- amorphous 69ZnO·26HfO2·5SiO2: r²SCAN+rVV10 (remark: a learned potential made the glass) mass density (ρ) 6.62 g/cm³
- amorphous 77.3SiO2·18.4B2O3·4.3P2O5: r²SCAN with HSE06's shift (remark: a learned potential made the glass) calculated Tauc band gap 8.201 eV, refractive index (633 nm) 1.477
- amorphous 44.9In2O3·34.8SnO2·20.3WO3: r²SCAN+rVV10 (remark: a learned potential made the glass) harmonic heat capacity at 100 K 0.159 J/(g K), harmonic heat capacity at 150 K 0.229 J/(g K), harmonic heat capacity at 200 K 0.283 J/(g K), harmonic heat capacity at 250 K 0.322 J/(g K), harmonic heat capacity at 300 K 0.351 J/(g K), harmonic heat capacity at 400 K 0.388 J/(g K)
- amorphous Hf57Al23Mg20 oxide: r²SCAN+rVV10 (remark: a learned potential made the glass; this method failed its lab check; its conductivities tend to be low) Allen–Feldman thermal conductivity κAF at T = 100 K 0.381 W/(m·K), Allen–Feldman thermal conductivity κAF at T = 150 K 0.554 W/(m·K), Allen–Feldman thermal conductivity κAF at T = 200 K 0.690 W/(m·K), Allen–Feldman thermal conductivity κAF at T = 250 K 0.791 W/(m·K), Allen–Feldman thermal conductivity κAF at T = 400 K 0.956 W/(m·K), Allen–Feldman thermal conductivity κAF at T = 500 K 1.01 W/(m·K)